DFT-LDA predicts that BaCaTiNbO6 (space group P4mm, no. 99) (remark: doubtful: it includes the strain energy of another functional's geometry) has an energy of mixing from Ba2TiNbO6 and Ca2TiNbO6 in the P4/mmm structure of -1.064 meV/atom.